Computed values

At the PBEsol at r2SCAN's lattice level, the Ta-N pair (Ta$_{Hf}$–N$_{O}$) in ferroelectric orthorhombic HfO$_2$ (defect charge +2, O site with CN = 3, C1 point symmetry) shows a bond length N-O (at the defect) of 1.523 Å.